Calculated properties

According to r2SCAN, AlN9 [I-4, No. 82] has a volume per atom of 21 A^3/atom.